Simulation summary

1. Al2 Se3 (#9), selenium antisite on the aluminum site, Wyckoff position 4a (0.03, 0.25, 0.5): r²SCAN+rVV10 with HSE06 band edges transition level above valence band (+3/+1) 0.08 eV, transition level below conduction band (+3/+1) 2.89 eV, transition level above valence band (0/-1) 1.04 eV, transition level below conduction band (0/-1) 1.93 eV, transition level above valence band (-1/-2) 2.02 eV, transition level below conduction band (-1/-2) 0.95 eV